Calculated properties

Within ωB97M-V/SMD//B3LYP-D4, the aqueous reaction H2O2 + H16GeOSi9 (SMILES [OH][Ge]12[SiH2][SiH]3[SiH2][SiH]([SiH2][SiH]([SiH2]3)[SiH2]1)[SiH2]2) → H2O + H16GeO2Si9 (SMILES [OH][Ge]12[O][SiH2][SiH]3[SiH2][SiH]([SiH2][SiH]([SiH2]3)[SiH2]1)[SiH2]2) (1 M undissociated species in pure water, implicit solvent only) (remark: checked against only a few measurements) is found to have a free energy of reaction ΔG$_{r}$ (T = 25 °C) of -422.3 kJ/mol and an E$_{el}$(products) − E$_{el}$(reactants) of -437.0 kJ/mol.

Within PBEsol on HSE06 geometries, a complex of Zr on the Hf site and F on the O site in baddeleyite-type HfO$_{2}$ (charge 0, spin 1/2, on the O site with 3 Hf at a mean 2.08 Å, about C1 symmetry, nucleus: Hf with 7 O at 2.04 to 2.25 Å, 5.79 Å from the atom with the most spin) (remark: hardly checked against measurements for such a metal; the isotropic part lacks core polarization) is found to have an isotropic component of the ¹⁷⁷Hf hyperfine tensor of 6.97 MHz and a ¹⁷⁷Hf dipolar HFC A$_{dip}$ (A∥ = A$_{iso}$ + 2A_dip) of -0.28 MHz.

Within DFT-PBEsol, Hf$_{0.5}$Zr$_{0.5}$O$_{2}$:Ba (Pca2₁, 3.12% cation-site substitution, 1.56% of O sites vacant for charge balance) ((111) film with ε$_{xx}$ = ε$_{yy}$ = -1% in the film plane, one Zr$_{16}$Hf$_{15}$BaO$_{63}$ SQS supercell, homogeneous reversal, former spacer layers carrying the polarization afterwards and former polar layers acting as spacers) (remark: not checked against measurements) is found to have a barrier height for polarization switching of 59.7 meV per formula unit, an end-point energy difference of the switching path (final minus initial) at fixed dopant arrangement of 32.4 meV per formula unit and a P$_{s}$ along c (ΔP/2) of 50.9 μC cm⁻².

Within r²SCAN+rVV10, Pt on the Al site in ordered AlSb$_{0.75}$As$_{0.25}$ (P$\bar{4}$3m) (atomically ordered alloy) is found to have a QTAIM charge of the Pt atom with the defect in the 0 charge state of -0.60 e.

gaseous Zr(OMe)4(PH3)⁻ (doublet, anion of: tetramethoxo(phosphine)zirconium) was studied in ωB97X-D3(BJ) (remark: the ion is at best metastable), where its length of the shortest bond between central Zr and ligand O equals 2.010 Å, its longest Zr–O distance from the central atom to a ligand equals 2.036 Å, its Zr–P distance equals 2.693 Å, its smallest angle between two Zr–O bonds at the same Zr atom equals 92 degrees, its largest O–Zr–O bond angle equals 163 degrees and its smallest O–Zr–P bond angle equals 81 degrees.

Within a mean-field microkinetic model on rev-vdW-DF2 (worse than guessing on published processes), thermal ALD of Ni2Al3 on Al-terminated Ni2Al3(10-11) from Ni(Me-amd)2, then Al(CH3)2Cl, then H2 (doses: 10 Pa for 2 s then 100 Pa for 10 s then 100 Pa for 10 s, with 5 s purges, Me-amd: N,N'-dimethylacetamidinate) (remark: this model missed its lab check; growth from the precursor alone may be false; the precursor already loosens a ligand as it lands; the model has no sink for the precursor's carbon, so any that stays limits growth; saturation is unsure, as dense layers rebuild the surface; by-products leave only because the model's crowding weakens their binding; self-limited growth, with solid AlN favoured; not yet steady; growth that counts as self-limited may still rise with the dose) is found to have a net Al deposition per ALD cycle at 300 °C of 3.7 atoms/nm² and a net Ni deposition per ALD cycle at 300 °C of 3.0 atoms/nm².

Within r²SCAN+rVV10, initially bare Au(100), after adsorbing 5.9 Cl per nm² (1.34 nm² cell) is found to have an average Bader charge, before surface modification, on surface Au atoms that receive 1 added Cl of -0.05 e, a final-state mean Bader charge of surface gold bonded to 1 added Cl of 0.16 e, an initial mean bond distance to back-bonded Au neighbours, intact bonds, for surface Au that takes up 1 added Cl of 2.891 Å and a ⟨d(Au–Au)⟩ of the intact back bonds after modification for surface Au bonded to 1 of the added Cl atoms of 2.895 Å.

Within DD-RSH-CAM, interstitial P in GeSi3 (P-4m2) (an ordered alloy) (remark: a lower state may be missing; a charge may not be stable; this method missed its lab check on levels) is found to have a ZPL (h⁺ capture at q = 0) of 0.44 eV.